Computed values

amorphous InZnO_x (In/Zn = 1/5), O atom (bonded to 4 Zn at 1.92 to 1.99 Å), defect-free quenched configuration #5 by HSE06 on r2SCAN geometries (remark: such values missed their lab check; a learned potential made the glass) -> C_Q (e²qQ/h) of ¹⁷O -1.45 MHz
clean Mo(110), W atom (bonded to O and 4 Cl, and to 4 Mo of the surface) of intact adsorbed WOCl4, surface concentration Γ = 0.89 nm⁻² by RPBE ΔSCF on r2SCAN+rVV10 geometries (remark: its lab check passed, but had no case like this; partly dissociated, with a bond stretched by over 18%; its calibration, in a metal, may not carry over; at best metastable, as a reacted form is lower; less sure for a transition metal in a compound) -> binding energy of the W 4f7/2 photoemission line (zero at the Fermi level, calibrated using one measured line) 31.78 eV
diamond cubic elemental silicon, C_i-Sb_Si pair, μ_tot(q = +1) = 0 μB, μ_tot(q = 0) = 1 μB by DD-r2SCAN (remark: such values missed their lab check) -> relaxation energy in charge state +1, from the equilibrium geometry of charge state 0 0.18 eV, S (q = +1, from the q = 0 geometry) 8.7, effective vibrational energy ħΩ of the charge +1 state along the +1/0 configuration coordinate 20 meV, relaxation energy in charge state 0, from the equilibrium geometry of charge state +1 0.11 eV, S (q = 0, from the q = +1 geometry) 5.5, effective vibrational energy ħΩ of the charge 0 state along the +1/0 configuration coordinate 20 meV
gaseous MgEtCl, name: chloro(ethyl)magnesium by G0W0@ωB97X-D3(BJ)//ωB97X-D3(BJ) (remark: not checked against measurements) -> binding energy of occupied level 8, counted from the highest, with levels of like energy grouped 19.9 eV, binding energy of occupied level 9, counted from the highest, with levels of like energy grouped 23.7 eV, binding energy of occupied level 10, counted from the highest, with levels of like energy grouped 23.8 eV
MgZnO2 (Pmc21) with In on 3.12% of the Zn sites (6.6×10²⁰ cm⁻³), ordered alloy, periodic array of neutral dopants, at the undoped r2SCAN lattice, no spin-orbit coupling by TASK on r2SCAN geometries (remark: not checked against measurements) -> Fermi energy EF above the conduction-band minimum (CBM) 0.594 eV
cubic gallium(III) antimonide in F-43m, cubic, under uniaxial tension along [210], all other stress components relaxed by r²SCAN -> true tensile stress at 1% strain 0.79 GPa, true tensile stress at 2.5% strain 1.90 GPa, true tensile stress at 5% strain 3.66 GPa, true tensile stress at 7.5% strain 5.27 GPa, true tensile stress at 10% strain 6.69 GPa, true tensile stress at 12.5% strain 7.87 GPa
amorphous In-Ga oxide (In:Ga = 2:1), Ga atom (neighbours O at 1.81, 1.84 and 1.90 Å; H at 1.66 Å; nearest metal In at 3.06 Å; 1.66 Å from the defect) at an O vacancy holding two H (charge +2; as one H on metal and a hydroxyl; the missing O was bonded to 2 In and 2 Ga; nearest metals Ga at 1.9 Å, In at 2.2 Å, In at 2.3 Å, Ga at 3.3 Å and Ga at 3.5 Å) by HSE06 on r2SCAN geometries (remark: such values missed their lab check; a learned potential made the glass) -> NQCC C_Q for Ga-71 -18.2 MHz, EFG asymmetry parameter η 0.40
cyclo[CH2CH2CH2CH2CH2] adsorbed on Al-terminated D023-ZrAl3(110) by rev-vdW-DF2 (remark: this method missed its lab check on binding energies) -> harmonic Gibbs free energy of adsorption at 10 Pa and 200 °C 0.73 eV, harmonic Gibbs free energy of adsorption at 10 Pa and 300 °C 0.95 eV, harmonic Gibbs free energy of adsorption at 10 Pa and 400 °C 1.17 eV
monoclinic HfO2 in P21/c, La on Hf's site next to Nb on Hf's site, charge -1, spin 1/2, about C1 symmetry, nucleus: La with 7 O at 2.25 to 2.44 Å, part of the defect, 3.34 Å from the atom with the most spin by HSE -> net unpaired spin inside the atomic Voronoi polyhedron 0.001 electrons, Nf↑ − Nf↓ in the atom's PAW sphere 0.001 electrons
an interstitial H2 molecule in amorphous Ga-Zn oxide (Ga:Zn = 2:1) by r²SCAN (remark: a learned potential made the glass; not checked against measurements) -> SD of the minimum one-step H2 hopping barrier across sites bordering voids (charge state 0) 0.38 eV
reaction Ni(EtCp)2(g) + 11/2 [AlH(CH3)2]2(g) → NiAl3(s) + 2 Al(EtCp)(CH3)2(g) + 6 Al(CH3)3(g) + 11/2 H2(g) by ωB97M-V with measured sublimation enthalpies and rev-vdW-DF2's formation energy of the solid (remark: this method missed its lab check) -> ΔH_298K for the reaction 0.34 eV
wurtzite beryllium monoxide in P63mc, hexagonal, v_Be, μ_tot(q = -1) = 1 μB, μ_tot(q = -2) = 0 μB by HISS (remark: such values missed their lab check) -> free-to-bound emission linewidth at 0 K (electron capture in charge state -1) 0.98 eV, emission linewidth at 0 K for hole capture by the -2 charge state 0.83 eV
hexagonal niobium disilicide in P6222, hexagonal, Au_Nb, chemical potentials bounded by the elemental phases or spontaneous vacancy formation, competing compounds not considered by RPBE on r2SCAN geometries (remark: not checked against measurements) -> solution energy of Au under Nb-rich conditions, relative to bulk Au 3.43 eV, solution energy of Au under Si-rich conditions, relative to bulk Au 1.85 eV
the gas-phase ligand exchange NbH2F3 + AlH3 → NbH3F2 + AlH2F by PW6B95-D3(BJ)//ωB97X-D3(BJ) (remark: not checked against measurements; the saddle lies below the separated products) -> H(TS) − H(separated reactants) at 298 K on the singlet (S = 0) surface -108.6 kJ/mol
oxidative addition of PH3 to Pt(CH3)2(cod) in the gas phase, giving PtH(CH3)2(PH2)(cod), cod: 1,5-cyclooctadiene by PBE0-D3(BJ)//ωB97X-D3(BJ) (remark: the same calculation in ωB97M-V missed its lab check on activation energies) -> H(TS) − H(separated reactants) at 298 K on the singlet (S = 0) surface 75.7 kJ/mol
SiFCH3* → CH3* + SiF* on HfSi(210) (Si-term., b < c < a) by rev-vdW-DF2 (remark: not checked against measurements) -> reaction energy at infinite separation of the adsorbed species 0.89 eV
bare (0001) face of beta-Si3N4, C atom (in C6H17N2Si; bonded to 3 H and N; C-N 1.50 Å; one of 3 alike) of reacted SiMe2(NMe2)2 (split into C6H17N2Si (on N and Si) and H (on N)), surface concentration Γ = 0.67 nm⁻² by r2SCAN ΔSCF on r2SCAN+rVV10 geometries (remark: its lab check passed, but had no case like this; the surface is metastable, as it has a lower form; other products may be lower) -> C 1s binding energy (referenced to the vacuum level of the adsorbate-free surface, calibrated to one measured line) 291.65 eV
H/Si0.5Ge0.5(100)-(2×1) (1 H per dimer atom) + HCl (0.8 nm⁻²), recoil ejection of SiCl from the surface, outward-normal kick to the whole SiCl group, 1 Si-Si and 2 Si-Ge bonds to the surface, Si 1.93 Å below the highest atom, 1.22 nm² cell, 0 K, one trajectory, 8.763 eV recoil by r2SCAN molecular dynamics -> potential energy gained by the system at time 10.02 fs 0.90 eV, potential energy gained by the system at time 20.92 fs 2.57 eV, potential energy gained by the system at time 35.04 fs 4.36 eV, potential energy gained by the system at time 50.44 fs 5.36 eV, potential energy gained by the system at time 70.24 fs 6.02 eV, potential energy gained by the system at time 92.24 fs 5.94 eV
a-Ga2O3, O atom (bonded to 3 Ga; to 2 Ga without the defect; 2.92 Å from the defect) at an O vacancy (charge +2; the missing O was bonded to 3 Ga; nearest metals Ga at 1.8 Å, Ga at 2.5 Å, Ga at 2.5 Å, Ga at 2.5 Å and Ga at 3.1 Å) by r²SCAN (remark: not checked against measurements; a learned potential made the glass; includes a lasting rearrangement of the glass; without the cell's charged background, about 0.2 eV higher per unit of positive charge; with the core hole its sign may differ) -> O 1s XPS binding energy shift (initial-state approximation) referenced to the mean of all O sites in the defect-free film 0.24 eV, initial-state O 1s core-level binding energy shift relative to the same atom in the defect-free structure 0.70 eV
complexation reaction [Al(H2O)6]³⁺ + C8H4O4²⁻ = [Al(C8H4O4)(H2O)4]⁺ + 2 H2O in water, ligand, in any protonation state: phthalate by ωB97M-V/SMD//B3LYP-D4 with no outer waters (remark: this method missed its lab check; the method's mean absolute error on like measurements is 9.3 log units) -> base-10 logarithm of the binding constant K at 25 °C 21.4, standard Gibbs energy of reaction (ΔrG°) at 25 °C -121.9 kJ/mol
Cu replacing Al at the coincidence heterointerface of NiAl(110) and the Ta-terminated (0001) face of WC-prototype TaN, one impurity atom per 1.51 nm², near-coincidence match of 13:20 surface cells, in-plane rotation 16.1°, misfit accommodated by straining TaN 1.5% and -0.6% by GGA-PBEsol (remark: the same calculation in r2SCAN missed its lab check; an idealized interface, with no sites tried inside the TaN; the conductor would break within itself first) -> Rice-Wang change in work of separation per solute atom, solute on the TaN fracture surface (negative if embrittling) 1.96 eV
gaseous MnCl2, name: manganese dichloride by binary-encounter-Bethe (BEB) theory on G0W0 levels//ωB97X-D3(BJ) (remark: not checked against measurements) -> ionization rate constant Kiz for Maxwellian electrons at Te = 2 eV 2e-16 m³/s, ionization rate constant Kiz for Maxwellian electrons at Te = 3 eV 2e-15 m³/s, ionization rate constant Kiz for Maxwellian electrons at Te = 5 eV 1.4e-14 m³/s, ionization rate constant Kiz for Maxwellian electrons at Te = 10 eV 7.3e-14 m³/s
zinc-blende ZnS, Sn_Zn, most favourable atomic arrangement for each defect charge by r²SCAN (remark: not checked against measurements) -> relaxation volume at charge +2, Fermi level at the top of the valence band 19.7 Å³, ΔV_rel (q = +2, EF = EC) 38.5 Å³, biaxial strain coefficient of the formation energy ((001) plane, tensile strain positive) in charge state +2, Fermi energy at the valence-band maximum -78 meV/%, strain derivative of the defect formation energy under uniaxial tension along [110], charge state +2, Fermi level at the VBM -40 meV/%
elementary step SiFN(CH3)2* → N(CH3)2* + SiF* over (Ni,Si)-terminated NiSi(010) indexed with b < a < c by RPBE//rev-vdW-DF2 -> Ea from the adsorbed reactant 0.22 eV
tetragonal hafnium(IV) silicate in I41/amd, tetragonal, H_i-v_O pair, charge +1, atom: Hf with 7 O at 2.02 to 2.27 Å and 1 H at 2.31 Å, 2.3 Å from the defect by PBEsol ΔSCF on r2SCAN geometries (remark: such values missed their lab check, which had only other elements; the H fills the vacancy; the frozen core may make Hf's shifts 10 to 20% too large) -> EB(Hf 4f) − EB(Hf 4f, perfect crystal) 0.51 eV
amorphous In-Zn oxide (In:Zn = 5:1), Zn atom (with a share of the trapped electrons; neighbours O at 1.94, 1.97 and 2.01 Å; nearest metal In at 2.88 Å; 4.53 Å from the defect) at interstitial H (charge -1; as a hydroxyl; nearest metals Zn at 2.5 Å, In at 2.7 Å, In at 2.9 Å, In at 2.9 Å and In at 3.1 Å) by r²SCAN (remark: such values missed their lab check; a learned potential made the glass; it may ionize in a larger cell; metals trap two of the electrons, and in HSE06 such forms are almost never as stable as charge +1; includes a lasting rearrangement of the glass; the sign means little, as η is near 1) -> ⁶⁷Zn quadrupolar coupling constant C_Q 23.1 MHz, EFG asymmetry parameter η 0.99
post-reaction complex of the silylation InF3 + SiH2Cl2 → In(SiHCl2)F2 + HF in the gas phase, 2S+1 = 1 by r2SCAN-D4//ωB97X-D3(BJ) (remark: not checked against measurements) -> relative enthalpy at 298 K (vs. separated reactants) -69.9 kJ/mol
Cu-decorated Σ5 (310)[001] symmetric tilt grain boundary in bcc W, occupying W lattice sites, 3.15 solutes per nm² by PBEsol+SOC + Landauer transport (remark: the same calculation in r2SCAN missed its lab check on pure metals' clean boundaries; may not be converged) -> solute-induced increase in specific grain boundary resistance 0.33 fΩ m², ASR (area-specific resistance) 1.57 fΩ m², mean probability of electron backscattering at the interface 55.8 %, Landauer conductance per unit area 0.3563 ×10¹⁵ S/m²
amorphous In-Ga-Zn-O (In:Ga:Zn = 1:4:1), O atom (bonded to 2 Ga; 2.85 Å from the defect) at an O vacancy holding one H (charge -1; as H on metal; the missing O was bonded to 3 Ga; nearest metals Ga at 1.7 Å, Ga at 1.7 Å, Ga at 1.7 Å, Ga at 3.5 Å and Ga at 3.7 Å) by LAK on r2SCAN geometries (remark: such values missed their lab check; a learned potential made the glass; metals trap two of the electrons, and in HSE06 such forms are almost never as stable as charge +1) -> C_Q (e²qQ/h) of ¹⁷O -5.49 MHz
amorphous GaZnO_x (Ga/Zn = 1/1), Zn atom (bonded to 4 O; 3.34 Å from the defect) at interstitial H (charge -1; as H on metal; nearest metals Ga at 1.5 Å, Zn at 2.8 Å, Zn at 2.9 Å, Ga at 3.1 Å and Ga at 3.2 Å) by r²SCAN (remark: such values missed their lab check; a learned potential made the glass; usually not the lowest form at this charge) -> ⁶⁷Zn quadrupolar coupling constant C_Q -24.2 MHz, EFG asymmetry parameter η 0.71
Hf(MeCp) adsorbed on Hf/N-terminated HfN(100) by r2SCAN+rVV10//rev-vdW-DF2 (remark: the same calculation in rev-vdW-DF2 missed its lab check) -> formation energy with Hf(s), CH4(g) and H2(g) as reference states 6.15 eV
amorphous In-Ga-Zn-O (In:Ga:Zn = 3:2:1), O atom (of a hydroxyl; neighbours Ga at 1.97 Å (which has 5 O), In at 2.22 Å (6 O), In at 2.36 Å (6 O); H at 1.007 Å; 1.01 Å from the defect) at interstitial H (charge -1; as a hydroxyl; nearest metals Ga at 2.4 Å, In at 2.7 Å, Ga at 2.8 Å, Ga at 3.0 Å and Ga at 3.0 Å) by r²SCAN (remark: such values missed their lab check; a learned potential made the glass; metals trap two of the electrons, and in HSE06 such forms are almost never as stable as charge +1; the sign means little, as η is near 1) -> C_Q (e²qQ/h) of ¹⁷O 4.34 MHz, EFG asymmetry parameter η 0.81